Computed values

Cl-dosed clean Cu(111), 9.1 Cl atoms/nm², one impact of a neutral 35 eV Ar atom, normal incidence, impact parameter 0.84 Å to Cl (1.6 Å above the top) and 0.17 Å to Cu (0.4 Å below the top), slab at 0 K by r2SCAN molecular dynamics (remark: one trajectory, not a mean) -> greatest recoil energy of any of the slab's Cu atoms 9.10 eV, greatest recoil energy of any of the slab's Cl atoms 12.80 eV